Relaxed structures from a DFT study of interstitial Li at the C core of the basal 30° Shockley partial in SiC (P63mc)

They can include metastable forms and reference structures, such as a clean host or a free molecule. Learned potentials proposed many of the starting structures, and made any amorphous part.

The defect in the dipole's cell (C448LiSi448, net moment 0.9 μB), relaxed in r2SCAN:
897
Lattice="19.1785 -20.1684 -0.681 18.2296 20.1684 0.7312 0 0 12.3107" pbc="T T T"
Si 17.152 0.313 0.035
Si 20.818 -2.199 0.134
C 15.404 -0.33 0.096
Si 11.871 0.271 0.064
C 17.27 -17.957 0.192
Si 20.835 -17.331 0.195
C 20.896 -5.353 0.243
Si 19.106 -4.73 0.23
C 19.051 -2.834 0.16
C 24.431 -2.799 0.186
Si 15.497 -2.22 0.198
Si 26.208 -2.137 0.197
C 15.553 -15.434 0.287
C 20.889 -15.441 0.251
Si 19.115 -14.81 0.262
C 19.143 -12.913 0.295
C 24.504 -12.925 0.319
Si 15.587 -12.291 0.328
Si 20.928 -12.29 0.296
C 15.593 -10.404 0.327
C 20.933 -10.397 0.305
Si 17.371 -9.774 0.304
Si 22.715 -9.762 0.326
C 17.362 -7.88 0.286
C 22.706 -7.86 0.319
Si 15.584 -7.264 0.3
Si 20.919 -7.244 0.285
C 15.563 -5.377 0.273
Si 13.786 -4.761 0.314
Si 24.473 -4.695 0.279
C 13.747 -2.866 0.281
Si 10.247 -2.32 0.343
C 13.807 -12.904 0.367
C 10.257 -10.393 0.427
C 26.289 -10.401 0.386
Si 12.037 -9.779 0.377
C 12.032 -7.895 0.357
Si 10.252 -7.293 0.418
Si 26.285 -7.21 0.393
C 10.247 -5.419 0.422
C 26.28 -5.298 0.359
Si 28.071 -9.765 0.452
C 28.066 -7.853 0.477
Si 8.476 -4.791 0.494
Si 29.895 -4.697 0.543
C 8.486 -2.91 0.532
C 31.673 -5.349 0.596
C 29.94 -2.8 0.604
Si 4.993 -2.222 0.647
Si 8.665 0.253 0.587
C 3.218 -2.846 0.662
Si 31.754 -2.19 0.689
C 5.075 -0.329 0.741
C 31.88 -0.296 0.837
Si 3.324 0.315 0.772
Si 35.421 0.323 0.836
Si 30.143 0.345 0.911
C 3.427 2.203 0.871
Si 7.05 2.791 0.934
C 8.85 2.116 0.985
C 30.202 2.242 1.026
Si 33.741 2.845 0.962
C 7.092 4.687 0.998
Si 5.303 5.34 0.967
Si 7.112 7.863 1.044
Si 28.481 2.969 1.143
Si 10.698 5.302 1.124
Si 32.019 5.372 1.071
C 10.692 7.216 1.127
C 28.49 4.826 1.164
Si 26.711 5.418 1.241
C 26.709 7.295 1.232
Si 12.473 7.858 1.208
Si 28.489 7.901 1.173
C 12.465 9.757 1.217
Si 24.925 10.395 1.227
C 24.926 12.277 1.222
Si 12.472 12.925 1.248
C 24.997 2.252 1.315
C 12.499 4.688 1.26
C 23.181 4.752 1.322
Si 16.079 5.353 1.328
Si 21.404 5.371 1.342
C 16.053 7.248 1.284
C 21.383 7.263 1.309
Si 17.829 7.877 1.304
Si 23.154 7.894 1.284
C 17.818 9.765 1.292
C 23.149 9.774 1.265
Si 14.249 10.393 1.261
Si 19.596 10.398 1.291
C 14.253 12.292 1.281
C 19.603 12.291 1.297
Si 17.826 12.916 1.306
Si 23.156 12.905 1.268
C 17.852 14.804 1.337
C 23.172 14.789 1.298
Si 16.08 15.439 1.337
Si 21.406 15.43 1.334
Si 25.074 0.352 1.437
C 14.34 2.191 1.421
C 19.705 2.215 1.427
Si 12.526 2.793 1.355
Si 17.919 2.839 1.426
Si 23.223 2.864 1.371
C 17.866 4.727 1.358
C 16.132 17.334 1.398
Si 17.921 17.965 1.414
C 23.341 -0.297 1.526
Si 19.809 0.321 1.536
C 18.003 19.859 1.492
C 18.061 -0.322 1.577
Si 14.457 0.301 1.604
C 19.932 -17.959 1.719
Si 18.167 -17.329 1.739
C 16.396 -2.848 1.735
C 21.729 -2.822 1.696
Si 18.153 -2.211 1.688
Si 23.501 -2.181 1.69
C 12.664 -0.353 1.701
C 18.217 -15.439 1.796
Si 16.448 -14.807 1.826
Si 21.793 -14.816 1.8
C 21.821 -12.915 1.833
Si 18.254 -12.291 1.838
C 18.261 -10.402 1.842
Si 20.04 -9.769 1.841
C 14.694 -7.882 1.848
C 20.031 -7.872 1.826
Si 18.249 -7.255 1.818
C 18.226 -5.365 1.781
C 23.581 -5.333 1.82
Si 16.444 -4.742 1.794
Si 21.782 -4.718 1.776
C 27.206 -2.72 1.816
Si 12.832 -2.236 1.81
C 16.473 -12.913 1.858
Si 12.926 -12.279 1.916
Si 23.608 -12.293 1.855
C 12.928 -10.399 1.907
C 23.611 -10.394 1.871
Si 14.704 -9.775 1.868
Si 25.394 -9.758 1.916
C 25.387 -7.846 1.921
Si 12.914 -7.271 1.884
Si 23.597 -7.229 1.862
C 12.894 -5.382 1.868
Si 11.114 -4.765 1.942
Si 27.191 -4.653 1.904
C 11.069 -2.834 1.948
Si 9.363 -9.78 1.974
C 9.36 -7.904 1.96
Si 7.586 -7.282 2.02
Si 28.965 -7.221 2.034
C 7.595 -5.405 2.042
C 28.975 -5.316 2.051
Si 5.834 -4.753 2.102
Si 7.659 -2.261 2.111
Si 29.052 -2.158 2.144
Si 32.581 -4.721 2.159
C 5.874 -2.859 2.159
C 32.632 -2.824 2.227
Si 2.344 -2.208 2.212
C 7.828 -0.37 2.185
Si 34.432 -2.199 2.265
C 2.418 -0.314 2.288
Si 0.665 0.321 2.313
Si 6.02 0.291 2.269
Si 27.636 0.55 2.347
C 34.521 -0.306 2.364
Si 32.763 0.331 2.402
C 6.126 2.175 2.44
Si 4.341 2.822 2.428
C 29.274 -0.293 2.456
C 32.846 2.22 2.496
C 4.396 4.714 2.489
Si 9.78 2.733 2.614
Si 31.093 2.86 2.567
C 9.792 4.649 2.627
C 31.126 4.75 2.616
Si 7.999 5.314 2.561
C 8.01 7.225 2.589
C 27.619 2.368 2.706
Si 29.371 5.416 2.695
C 29.378 7.294 2.704
Si 9.793 7.854 2.656
C 9.788 9.759 2.681
Si 11.569 10.396 2.746
Si 25.852 2.916 2.825
C 25.827 4.79 2.798
Si 13.397 5.334 2.8
Si 24.054 5.395 2.844
C 13.376 7.234 2.762
C 24.043 7.28 2.82
Si 15.155 7.869 2.811
Si 20.494 7.883 2.846
Si 25.818 7.899 2.777
C 15.144 9.761 2.806
C 20.485 9.769 2.828
C 25.814 9.774 2.758
Si 16.925 10.395 2.828
Si 22.261 10.4 2.808
C 11.569 12.303 2.772
C 16.931 12.291 2.841
C 22.266 12.288 2.809
Si 15.152 12.917 2.83
Si 20.493 12.914 2.837
C 11.607 2.138 2.894
C 22.355 2.229 2.93
Si 15.24 2.827 2.948
C 15.192 4.715 2.867
C 20.527 4.735 2.893
Si 18.746 5.361 2.89
C 18.721 7.255 2.85
C 15.178 14.808 2.861
C 20.515 14.8 2.867
Si 18.747 15.436 2.885
C 18.793 17.329 2.943
C 26.054 -0.247 2.99
Si 22.446 0.335 3.047
C 17.036 2.206 2.974
Si 20.577 2.847 2.952
C 15.404 -0.335 3.134
C 20.699 -0.312 3.094
Si 17.152 0.312 3.09
C 19.05 -2.834 3.242
Si 20.815 -2.199 3.215
C 17.271 -17.956 3.269
Si 20.836 -17.332 3.27
C 20.889 -15.441 3.329
Si 19.115 -14.81 3.34
C 15.563 -5.377 3.347
C 20.895 -5.353 3.323
Si 19.105 -4.73 3.31
C 13.745 -2.869 3.334
C 24.447 -2.787 3.262
Si 15.496 -2.223 3.26
Si 26.236 -2.117 3.281
Si 11.792 0.261 3.293
C 15.554 -15.434 3.365
C 13.808 -12.904 3.444
C 19.143 -12.913 3.373
C 24.502 -12.921 3.396
Si 15.588 -12.291 3.404
Si 20.928 -12.29 3.373
C 15.593 -10.405 3.402
C 20.933 -10.397 3.383
Si 17.371 -9.774 3.381
Si 22.714 -9.762 3.404
C 12.032 -7.895 3.433
C 17.362 -7.88 3.362
C 22.705 -7.861 3.397
Si 15.584 -7.264 3.377
Si 20.918 -7.245 3.363
C 26.282 -5.298 3.435
Si 13.786 -4.762 3.384
Si 24.479 -4.689 3.356
C 10.256 -10.392 3.505
C 26.289 -10.4 3.464
Si 12.037 -9.779 3.452
Si 28.071 -9.765 3.529
Si 10.251 -7.296 3.483
Si 26.285 -7.209 3.469
C 10.245 -5.423 3.487
C 28.067 -7.853 3.554
Si 8.473 -4.798 3.58
Si 29.894 -4.698 3.626
C 8.473 -2.921 3.639
Si 10.225 -2.318 3.583
C 31.672 -5.349 3.675
C 3.217 -2.846 3.733
C 29.936 -2.802 3.694
Si 4.992 -2.222 3.712
Si 31.749 -2.186 3.774
C 5.076 -0.328 3.781
Si 3.323 0.315 3.828
Si 8.591 0.267 3.822
C 31.861 -0.293 3.933
Si 35.424 0.323 3.914
C 3.428 2.202 3.946
Si 30.104 0.353 4.006
Si 7.033 2.808 4.019
Si 33.741 2.846 4.039
Si 5.299 5.345 4.044
C 8.812 2.14 4.079
C 30.205 2.24 4.11
C 7.083 4.698 4.076
Si 32.02 5.372 4.149
Si 7.112 7.864 4.122
C 10.215 -0.509 4.162
Si 28.475 2.927 4.229
C 28.486 4.802 4.245
Si 10.699 5.304 4.197
C 10.692 7.216 4.203
C 12.503 4.693 4.33
Si 26.713 5.412 4.319
C 26.71 7.293 4.31
Si 12.474 7.857 4.285
Si 28.488 7.903 4.251
C 12.465 9.756 4.294
C 23.149 9.774 4.342
Si 14.249 10.392 4.339
Si 24.925 10.395 4.303
C 24.927 12.278 4.297
Si 12.472 12.925 4.326
Si 23.156 12.905 4.342
C 24.997 2.261 4.39
Si 12.538 2.805 4.419
Si 23.224 2.865 4.446
C 17.864 4.725 4.436
C 23.181 4.753 4.399
Si 16.077 5.35 4.405
Si 21.405 5.372 4.419
C 16.052 7.246 4.362
C 21.383 7.264 4.386
Si 17.828 7.876 4.382
Si 23.154 7.894 4.361
C 17.818 9.765 4.369
Si 19.596 10.398 4.369
C 14.253 12.292 4.359
C 19.603 12.291 4.375
Si 17.826 12.915 4.385
C 17.852 14.804 4.416
C 23.171 14.789 4.369
Si 16.081 15.439 4.415
Si 21.406 15.43 4.409
Si 25.112 0.369 4.498
C 14.355 2.192 4.492
C 19.702 2.215 4.506
Si 17.915 2.836 4.504
C 16.133 17.334 4.476
Si 17.922 17.965 4.493
C 23.361 -0.289 4.587
Si 19.797 0.32 4.615
C 18.004 19.859 4.572
C 12.849 -0.371 4.749
C 18.039 -0.32 4.657
Si 14.541 0.301 4.662
C 19.935 -17.96 4.797
Si 18.168 -17.33 4.817
C 16.381 -2.843 4.814
C 21.733 -2.82 4.771
Si 18.144 -2.209 4.767
Si 23.506 -2.174 4.763
C 18.217 -15.439 4.873
Si 16.448 -14.807 4.904
Si 21.789 -14.811 4.878
C 16.473 -12.912 4.936
C 21.82 -12.912 4.911
Si 18.254 -12.291 4.916
Si 23.607 -12.292 4.933
C 18.26 -10.401 4.92
C 23.611 -10.394 4.949
Si 14.709 -9.78 4.946
Si 20.039 -9.769 4.919
C 14.706 -7.895 4.925
C 20.029 -7.871 4.904
Si 18.246 -7.254 4.896
Si 23.598 -7.229 4.938
C 12.929 -5.423 4.944
C 18.221 -5.364 4.86
C 23.582 -5.334 4.895
Si 16.437 -4.739 4.872
Si 21.784 -4.716 4.853
C 27.197 -2.73 4.898
Si 12.88 -2.264 4.878
Si 12.926 -12.277 4.993
C 12.929 -10.397 4.985
Si 25.394 -9.757 4.993
C 9.363 -7.893 5.039
C 25.388 -7.845 4.998
Si 12.932 -7.293 4.96
Si 11.156 -4.855 5.007
Si 27.188 -4.656 4.982
C 11.175 -3.022 4.994
Si 9.365 -9.776 5.053
Si 7.584 -7.286 5.097
Si 28.965 -7.223 5.112
C 7.585 -5.412 5.119
C 28.973 -5.32 5.13
Si 5.822 -4.761 5.178
Si 32.583 -4.722 5.236
C 5.837 -2.873 5.235
Si 7.588 -2.258 5.183
Si 29.023 -2.146 5.223
C 32.637 -2.827 5.303
Si 2.352 -2.208 5.29
Si 34.434 -2.199 5.342
C 7.598 -0.363 5.264
C 2.439 -0.314 5.367
C 34.528 -0.306 5.44
Si 0.674 0.32 5.391
Si 5.912 0.308 5.354
C 29.161 -0.262 5.516
Si 32.775 0.332 5.471
C 6.1 2.19 5.52
Si 4.33 2.834 5.507
C 32.849 2.221 5.574
Si 31.098 2.863 5.641
C 4.39 4.722 5.567
Si 8.001 5.316 5.636
Si 9.795 2.755 5.677
C 9.798 4.66 5.703
C 31.127 4.751 5.693
C 8.01 7.226 5.667
Si 9.793 7.853 5.733
C 27.59 2.372 5.778
Si 29.373 5.418 5.764
C 13.375 7.232 5.841
C 29.378 7.295 5.779
C 9.788 9.758 5.758
C 25.816 9.777 5.835
Si 11.57 10.396 5.824
C 11.569 12.302 5.85
C 10.235 -0.527 5.91
Si 25.837 2.927 5.899
C 15.189 4.714 5.948
C 25.821 4.797 5.878
Si 13.394 5.332 5.88
Si 24.051 5.398 5.922
C 18.721 7.255 5.927
C 24.042 7.283 5.898
Si 15.154 7.868 5.889
Si 20.494 7.883 5.923
Si 25.818 7.901 5.854
C 15.144 9.76 5.884
C 20.486 9.769 5.906
Si 16.925 10.395 5.906
Si 22.261 10.4 5.886
C 16.931 12.291 5.918
C 22.267 12.29 5.886
Si 15.152 12.917 5.907
Si 20.494 12.914 5.915
C 15.179 14.807 5.939
C 20.517 14.801 5.945
C 25.946 -0.285 6.046
C 11.635 2.161 5.95
C 22.358 2.229 6.006
Si 15.236 2.826 6.028
Si 20.578 2.847 6.028
C 20.528 4.735 5.97
Si 18.747 5.361 5.966
Si 18.748 15.437 5.963
C 18.798 17.33 6.021
Si 22.457 0.335 6.114
Si 27.589 0.553 6.142
C 17.033 2.206 6.056
C 15.389 -0.33 6.246
C 20.706 -0.312 6.166
Si 11.878 0.288 6.174
Si 17.145 0.313 6.188
C 17.271 -17.957 6.347
C 19.05 -2.834 6.316
C 24.431 -2.8 6.341
Si 20.818 -2.2 6.29
Si 20.835 -17.331 6.351
C 15.553 -15.434 6.443
C 20.889 -15.441 6.407
Si 19.115 -14.81 6.418
C 17.361 -7.879 6.441
Si 20.918 -7.244 6.441
C 15.56 -5.375 6.428
C 20.896 -5.353 6.399
Si 19.105 -4.729 6.386
Si 24.473 -4.695 6.434
C 13.737 -2.861 6.434
Si 10.231 -2.386 6.434
Si 15.492 -2.219 6.351
Si 26.208 -2.137 6.353
C 13.807 -12.904 6.522
C 19.143 -12.913 6.451
C 24.503 -12.923 6.474
Si 15.587 -12.29 6.484
Si 20.928 -12.29 6.451
C 15.593 -10.404 6.483
C 20.933 -10.397 6.461
C 26.289 -10.4 6.541
Si 12.037 -9.778 6.532
Si 17.37 -9.773 6.46
Si 22.714 -9.762 6.481
C 12.032 -7.893 6.512
C 22.706 -7.86 6.474
Si 15.582 -7.263 6.455
Si 26.285 -7.21 6.548
C 26.28 -5.298 6.515
Si 13.781 -4.759 6.467
C 10.257 -10.392 6.583
Si 28.071 -9.765 6.607
C 28.067 -7.853 6.633
Si 10.252 -7.292 6.571
C 10.246 -5.413 6.573
Si 8.467 -4.802 6.644
Si 29.895 -4.697 6.699
C 8.473 -2.922 6.675
Si 8.601 0.287 6.694
C 31.673 -5.349 6.752
C 3.219 -2.846 6.818
C 29.94 -2.8 6.759
Si 4.994 -2.222 6.8
Si 31.754 -2.19 6.845
C 5.078 -0.329 6.898
Si 3.324 0.315 6.929
C 31.88 -0.296 6.992
Si 35.422 0.323 6.992
C 3.427 2.203 7.027
Si 30.143 0.345 7.066
C 8.842 2.126 7.133
Si 7.042 2.8 7.087
Si 33.741 2.845 7.117
Si 5.301 5.343 7.122
C 30.202 2.242 7.181
C 7.09 4.692 7.153
Si 32.019 5.372 7.227
Si 7.112 7.864 7.2
Si 28.481 2.97 7.298
C 28.49 4.826 7.319
Si 10.698 5.303 7.278
C 10.691 7.216 7.283
Si 28.489 7.901 7.329
C 12.498 4.689 7.414
Si 26.711 5.418 7.396
C 16.053 7.247 7.439
C 26.709 7.296 7.387
Si 12.473 7.858 7.363
Si 23.154 7.894 7.439
C 12.465 9.756 7.372
C 17.818 9.765 7.447
C 23.149 9.774 7.42
Si 14.249 10.392 7.417
Si 19.596 10.398 7.446
Si 24.925 10.395 7.382
C 14.253 12.292 7.436
C 24.927 12.277 7.376
Si 12.472 12.925 7.403
Si 23.156 12.905 7.423
C 24.997 2.252 7.471
Si 12.528 2.799 7.508
Si 23.223 2.864 7.526
C 17.865 4.726 7.513
C 23.181 4.752 7.477
Si 16.078 5.352 7.482
Si 21.404 5.371 7.497
C 21.384 7.263 7.464
Si 17.828 7.877 7.459
C 19.603 12.291 7.453
Si 17.826 12.916 7.462
C 17.852 14.804 7.493
C 23.172 14.789 7.453
Si 16.08 15.439 7.493
Si 21.407 15.43 7.489
Si 25.074 0.352 7.592
C 14.338 2.191 7.575
C 19.704 2.215 7.582
Si 17.918 2.838 7.581
C 16.132 17.334 7.554
Si 17.921 17.965 7.57
C 18.003 19.859 7.649
C 18.057 -0.322 7.731
C 23.341 -0.297 7.682
Si 19.806 0.32 7.69
Si 18.15 -2.21 7.843
Si 23.501 -2.181 7.845
Si 14.452 0.305 7.758
C 19.932 -17.959 7.875
Si 18.167 -17.329 7.895
C 18.224 -5.365 7.937
Si 16.441 -4.74 7.949
Si 21.782 -4.718 7.932
C 16.391 -2.846 7.89
C 21.729 -2.822 7.851
C 12.639 -0.344 7.866
C 18.217 -15.439 7.951
Si 16.448 -14.807 7.982
Si 21.793 -14.816 7.955
C 16.473 -12.913 8.014
C 21.822 -12.915 7.989
Si 18.254 -12.291 7.994
Si 23.608 -12.292 8.011
C 18.261 -10.401 7.997
C 23.611 -10.394 8.027
Si 14.703 -9.774 8.024
Si 20.04 -9.768 7.996
C 14.692 -7.88 8.003
C 20.03 -7.871 7.981
Si 12.911 -7.269 8.039
Si 18.248 -7.254 7.973
Si 23.597 -7.229 8.018
C 12.889 -5.375 8.023
C 23.581 -5.333 7.976
C 27.206 -2.72 7.972
Si 12.832 -2.238 7.967
Li 10.371 -0.658 8.048
Si 12.926 -12.278 8.071
C 12.928 -10.398 8.063
Si 9.364 -9.779 8.13
Si 25.394 -9.758 8.071
C 9.361 -7.9 8.116
C 25.388 -7.846 8.076
Si 11.107 -4.766 8.098
Si 27.191 -4.653 8.059
C 11.049 -2.816 8.098
Si 7.586 -7.284 8.176
Si 28.965 -7.221 8.189
C 7.594 -5.406 8.198
C 28.975 -5.316 8.207
Si 5.833 -4.755 8.257
Si 32.581 -4.721 8.315
C 5.877 -2.859 8.314
Si 7.661 -2.27 8.265
Si 29.052 -2.158 8.299
C 7.854 -0.372 8.334
C 32.632 -2.824 8.382
Si 2.346 -2.207 8.368
Si 34.432 -2.199 8.421
C 2.421 -0.314 8.445
Si 6.024 0.292 8.425
C 34.521 -0.306 8.52
Si 0.667 0.321 8.469
Si 27.636 0.55 8.503
C 29.274 -0.293 8.611
Si 32.763 0.331 8.557
C 6.13 2.175 8.596
Si 4.342 2.821 8.584
C 4.397 4.714 8.645
C 32.845 2.22 8.652
Si 31.093 2.861 8.722
Si 7.998 5.315 8.717
C 8.01 7.226 8.744
Si 9.781 2.738 8.774
C 9.793 4.651 8.782
C 31.126 4.75 8.771
Si 9.793 7.855 8.811
C 9.788 9.759 8.836
C 27.619 2.368 8.861
Si 29.371 5.416 8.851
C 13.376 7.235 8.917
C 29.378 7.294 8.86
Si 25.818 7.9 8.932
C 25.815 9.775 8.913
Si 11.57 10.396 8.901
C 11.569 12.303 8.927
Si 25.852 2.917 8.98
C 15.191 4.715 9.022
C 20.526 4.735 9.048
C 25.827 4.79 8.953
Si 13.397 5.336 8.955
Si 18.746 5.361 9.045
Si 24.054 5.395 9
C 18.721 7.255 9.005
C 24.043 7.28 8.976
Si 15.155 7.869 8.966
Si 20.494 7.883 9.001
C 15.144 9.761 8.962
C 20.485 9.769 8.984
Si 16.926 10.395 8.983
Si 22.261 10.4 8.963
C 16.932 12.291 8.996
C 22.266 12.289 8.964
Si 15.152 12.917 8.985
Si 20.493 12.914 8.992
C 15.178 14.808 9.016
C 20.516 14.8 9.023
Si 18.747 15.436 9.041
C 26.054 -0.247 9.146
C 11.618 2.156 9.058
C 17.036 2.206 9.129
C 22.354 2.229 9.085
Si 15.24 2.828 9.104
Si 20.576 2.847 9.106
C 18.795 17.329 9.099
C 20.698 -0.312 9.248
Si 17.15 0.312 9.244
Si 22.445 0.335 9.201
C 15.398 -0.333 9.29
C 17.271 -17.956 9.424
Si 20.837 -17.332 9.426
C 19.049 -2.834 9.396
C 24.447 -2.787 9.417
Si 15.493 -2.222 9.416
Si 20.815 -2.199 9.37
Si 26.236 -2.117 9.436
C 15.554 -15.434 9.52
C 20.89 -15.442 9.484
Si 19.115 -14.81 9.495
C 19.144 -12.913 9.528
Si 20.928 -12.29 9.528
C 20.933 -10.397 9.538
Si 17.37 -9.774 9.537
C 17.361 -7.879 9.517
Si 15.583 -7.264 9.533
Si 20.918 -7.245 9.519
C 15.561 -5.376 9.502
C 20.895 -5.353 9.478
Si 13.783 -4.762 9.542
Si 19.105 -4.73 9.465
Si 24.479 -4.689 9.511
C 13.738 -2.867 9.492
Si 11.871 0.313 9.52
C 13.808 -12.904 9.599
C 24.502 -12.922 9.552
Si 15.588 -12.29 9.559
C 15.593 -10.404 9.557
C 26.289 -10.401 9.619
Si 12.037 -9.778 9.608
Si 22.714 -9.763 9.559
C 12.032 -7.893 9.589
C 22.705 -7.861 9.552
Si 10.252 -7.293 9.64
Si 26.285 -7.209 9.625
C 10.246 -5.415 9.648
C 26.282 -5.298 9.59
C 10.256 -10.391 9.661
Si 28.071 -9.765 9.685
C 28.067 -7.853 9.71
Si 8.468 -4.803 9.74
C 31.672 -5.349 9.83
Si 29.894 -4.698 9.781
C 8.467 -2.926 9.803
C 29.936 -2.802 9.849
Si 10.221 -2.365 9.795
C 3.22 -2.845 9.889
Si 4.997 -2.222 9.871
Si 31.749 -2.186 9.929
C 5.088 -0.328 9.94
Si 3.329 0.315 9.985
Si 8.594 0.277 10.004
C 31.861 -0.293 10.088
Si 35.424 0.323 10.07
C 3.43 2.202 10.102
Si 30.104 0.353 10.161
C 8.817 2.142 10.239
Si 7.035 2.809 10.177
Si 33.741 2.846 10.195
C 7.085 4.698 10.232
Si 5.3 5.345 10.2
C 10.236 -0.51 10.293
C 30.205 2.24 10.265
Si 32.02 5.372 10.304
Si 7.112 7.863 10.278
Si 28.475 2.927 10.385
C 28.486 4.802 10.401
Si 10.699 5.306 10.355
C 10.692 7.217 10.359
Si 12.474 7.857 10.441
Si 28.488 7.903 10.406
C 12.465 9.756 10.45
C 24.996 2.261 10.545
C 12.506 4.702 10.489
Si 26.713 5.413 10.474
C 16.052 7.246 10.517
C 21.383 7.264 10.542
C 26.71 7.293 10.465
Si 17.828 7.877 10.537
Si 23.154 7.894 10.516
C 17.818 9.765 10.524
C 23.149 9.774 10.497
Si 14.249 10.393 10.494
Si 19.596 10.398 10.524
Si 24.925 10.396 10.459
C 14.253 12.292 10.514
C 19.603 12.291 10.531
C 24.927 12.278 10.454
Si 12.472 12.925 10.481
Si 17.827 12.916 10.54
Si 23.156 12.906 10.498
C 23.173 14.79 10.526
Si 12.546 2.821 10.591
Si 23.224 2.865 10.601
C 17.864 4.725 10.591
C 23.181 4.753 10.554
Si 16.077 5.351 10.561
Si 21.405 5.372 10.574
C 17.852 14.804 10.571
Si 16.081 15.439 10.57
Si 21.407 15.43 10.565
C 16.133 17.334 10.631
Si 17.922 17.965 10.648
C 23.361 -0.289 10.742
Si 25.112 0.369 10.653
C 14.359 2.195 10.65
C 19.702 2.215 10.661
Si 17.915 2.836 10.659
C 18.004 19.859 10.727
C 18.04 -0.32 10.811
Si 14.557 0.303 10.833
Si 19.797 0.32 10.769
C 21.733 -2.82 10.926
Si 18.144 -2.209 10.921
Si 23.506 -2.174 10.917
C 12.87 -0.369 10.941
C 19.935 -17.96 10.952
Si 18.168 -17.33 10.972
C 18.217 -15.44 11.029
Si 21.79 -14.812 11.034
C 18.221 -5.364 11.014
C 23.582 -5.334 11.05
Si 16.437 -4.739 11.027
Si 21.784 -4.716 11.008
C 16.381 -2.843 10.968
Si 12.883 -2.266 11.047
Si 16.448 -14.808 11.059
C 16.473 -12.912 11.091
C 21.82 -12.913 11.066
Si 12.926 -12.277 11.148
Si 18.254 -12.291 11.071
Si 23.608 -12.293 11.089
C 12.929 -10.397 11.14
C 18.26 -10.401 11.075
C 23.611 -10.394 11.105
Si 14.709 -9.78 11.102
Si 20.039 -9.769 11.074
Si 25.394 -9.757 11.149
C 14.706 -7.895 11.081
C 20.029 -7.871 11.059
Si 12.932 -7.293 11.117
Si 18.246 -7.254 11.051
Si 23.598 -7.229 11.093
C 12.929 -5.423 11.102
Si 27.188 -4.656 11.138
C 27.197 -2.73 11.053
Si 9.365 -9.775 11.208
C 9.364 -7.893 11.195
C 25.388 -7.845 11.154
Si 11.157 -4.852 11.179
C 11.178 -3.02 11.192
Si 7.585 -7.284 11.256
Si 28.965 -7.223 11.267
C 7.586 -5.41 11.28
C 28.973 -5.32 11.285
Si 5.824 -4.76 11.337
Si 32.583 -4.722 11.391
C 5.841 -2.872 11.395
Si 7.594 -2.254 11.355
Si 2.353 -2.208 11.445
Si 29.023 -2.146 11.378
C 7.617 -0.361 11.443
C 32.637 -2.827 11.458
Si 34.434 -2.199 11.497
C 2.44 -0.314 11.521
Si 0.675 0.32 11.546
Si 5.927 0.307 11.518
C 34.528 -0.306 11.594
Si 32.775 0.332 11.626
C 29.161 -0.262 11.671
C 6.104 2.188 11.677
C 32.849 2.221 11.729
Si 4.333 2.833 11.663
C 4.391 4.721 11.723
Si 9.8 2.75 11.843
Si 31.097 2.863 11.796
C 31.127 4.751 11.848
Si 8.002 5.314 11.794
C 8.011 7.225 11.822
C 27.59 2.372 11.934
C 9.799 4.658 11.86
Si 29.373 5.418 11.92
C 29.378 7.295 11.934
Si 9.794 7.853 11.889
C 9.788 9.758 11.914
C 25.821 4.797 12.033
Si 13.396 5.335 12.04
C 13.376 7.235 11.998
Si 15.155 7.869 12.045
Si 25.818 7.901 12.009
C 15.144 9.761 12.039
C 25.816 9.777 11.991
Si 11.57 10.396 11.979
Si 22.261 10.4 12.041
C 11.569 12.302 12.005
C 22.267 12.29 12.042
C 10.25 -0.517 12.05
C 11.64 2.157 12.109
Si 25.837 2.927 12.055
C 15.19 4.716 12.104
C 20.528 4.735 12.125
Si 18.747 5.361 12.122
Si 24.051 5.398 12.077
C 18.721 7.255 12.083
C 24.042 7.283 12.053
Si 20.494 7.883 12.078
C 20.486 9.769 12.062
Si 16.926 10.395 12.061
C 16.932 12.291 12.074
Si 15.153 12.917 12.062
Si 20.494 12.914 12.07
C 15.179 14.807 12.094
C 20.517 14.801 12.1
Si 18.748 15.437 12.119
C 25.946 -0.285 12.201
C 17.035 2.207 12.212
C 22.358 2.229 12.162
Si 15.239 2.828 12.187
Si 20.578 2.847 12.184
C 18.798 17.331 12.176
C 20.706 -0.311 12.321
Si 22.457 0.335 12.269
Si 27.589 0.553 12.297
